crystal, symmetry, case, method, remark, result
GdPdSb(10-10) surface, P6_3mc, 11.8 Å film, DFT-HSE06, -, work function 4.40 eV
LuAgTe2(10-10) surface, P-3m1, 11.1 Å film, DFT-HSE06, -, ionization potential 5.50 eV
Na2CuCaYS4, P-42m, -, PET-OMAD-S (machine-learned potential), -, bulk elastic modulus 51 GPa
NbMoAl6(010) surface, C2/m, 3.9 Å film, SevenNet-0 (machine-learned potential), -, E_surf 1.66 J m-2
MgLaNi2Ga2(11-20) surface, P-3m1, 8.4 Å film, DFT-r2SCAN, -, density of electronic states g(E) within roughly 0.2 eV on either side of the Fermi level 0.706 states/eV per atom
SrInAlGe2(11-20) surface, P3m1, 4.4 Å film, optB88-vdW, doubtful: it includes the strain energy of another functional's geometry, E_surf 0.71 J m-2
ordered In0.6Ga0.4P0.2As0.8, Cm, "neutral Ga antisite on the As site (site 4 of 4), 30-atom cell, from the pure elements", DFT-PBEsol, doubtful, defect formation energy 1.75 eV
ordered CdS0.25Se0.75, Amm2, -, Stillinger-Weber (force field), -, cell volume per atom 26.9 Å3/atom
Sr2CaIr(010) surface, Pnma, 9.7 Å film, vdW-DF3-opt1, -, calculated bandgap energy 0.00 eV
Sc2Rh3Ga, P-3m1, -, r²SCAN+SOC, -, density of electronic states g(E) within roughly 0.4 eV on either side of the Fermi level 0.284 states/eV per atom
BaAl2Si2, I4/mmm, "(101) surface, 16.0 Å film", SOGGA, -, work function 4.19 eV
Y6AlSb2(10-10) surface, P-62m, 14.1 Å film, DFT-PBEsol, -, calculated bandgap energy 0.00 eV